At the optB88-vdW level, Cd substituting for In in RhPdIn2 [P4/mmm] (1 in 16) shows a mean density of states in a window of roughly ±0.4 eV centred on E$_{F}$ of 0.434 states/eV per atom.

According to r2SCAN-L, Co$_{3}$Pd$_{2}$Ni$_{5}$ [Cm, #8] has a mean density of states in a window of roughly ±0.4 eV centred on E$_{F}$ of 1.207 states/eV per atom, a spin polarization near the Fermi level of -72.71 % and a maximum site-projected spin moment of 1.907 Bohr magnetons.

At the optB88-vdW level, manganese at the germanium position in D03 Fe$_{3}$Ge (1 of 8 replaced) shows a mean density of states in a window of roughly ±0.4 eV centred on E$_{F}$ of 0.989 states/eV per atom, a spin polarization near the Fermi level of -7.45 %, a net spin magnetic moment per cell of 46.75 Bohr magnetons and a maximum site-projected spin moment of 2.498 Bohr magnetons.

According to PBEsol, RhAgP2O8 [C2/m] has a mean density of states in a window of roughly ±0.4 eV centred on E$_{F}$ of 0.510 states/eV per atom and a maximum site-projected spin moment of 0.003 Bohr magnetons.

According to HSE06, a neutral missing gold atom (site 4 of 5) in Au$_{5}$Ag$_{2}$In$_{6}$Sb$_{2}$ [P1, #1] (30-atom host supercell) has a mean density of states in a window of roughly ±0.4 eV centred on E$_{F}$ of 0.281 states/eV per atom.

According to r2SCAN, Hf1 Nb1 O4 [P-42_1m] has a mean density of states in a window of roughly ±0.4 eV centred on E$_{F}$ of 0.567 states/eV per atom.

At the r2SCAN level, a neutral missing palladium atom (next to 2 Fe, 8 Pd and 2 Ti) in Ti$_{3}$FePd$_{12}$ [P$\bar{6}$m2, #187] (48-atom host supercell) (remark: doubtful: the average over energy may be far from the value at the Fermi level itself, and can even change the other way) shows a mean density of states in a window of roughly ±0.4 eV centred on E$_{F}$ of 0.422 states/eV per atom and a spin polarization near the Fermi level of -19.30 %.

At the r2SCAN+rVV10 level, calcium at the tantalum position in L21 TaCo$_{2}$Al (1 of 8 replaced) shows a mean density of states in a window of roughly ±0.4 eV centred on E$_{F}$ of 0.280 states/eV per atom, a spin polarization near the Fermi level of 90.56 %, a net spin magnetic moment per cell of 13 Bohr magnetons and a maximum site-projected spin moment of 1.079 Bohr magnetons.

According to HSE06, a neutral niobium-on-copper antisite defect in Nb$_{2}$MoCu [P4/mmm, #123] (32-atom host supercell) has a mean density of states in a window of roughly ±0.4 eV centred on E$_{F}$ of 0.613 states/eV per atom.

At the optB88-vdW level, a neutral selenium self-interstitial in HfZr$_{3}$Se$_{6}$Te$_{2}$ [P3m1, #156] (36-atom host supercell) shows a mean density of states in a window of roughly ±0.4 eV centred on E$_{F}$ of 0.251 states/eV per atom.

At the optB88-vdW level, Ge substituting for Si in Sc3MnAl3Si2 [P31m] (1 in 6) (remark: not the ground state) shows a mean density of states in a window of roughly ±0.4 eV centred on E$_{F}$ of 0.520 states/eV per atom, a spin polarization near the Fermi level of -44.08 %, a net spin magnetic moment per cell of 4.085 Bohr magnetons and a maximum site-projected spin moment of 1.634 Bohr magnetons.

At the PBEsol level, platinum at the copper position in Zr$_{2}$Cu$_{2}$Si$_{2}$AsP [P4mm, #99] (1 of 8 replaced) shows a mean density of states in a window of roughly ±0.4 eV centred on E$_{F}$ of 0.195 states/eV per atom.